DFT results

Formula, Space group, Functional, N(E_F) [per eV per atom]
tetragonal In4IrY5, P4/mmm, r²SCAN, 0.45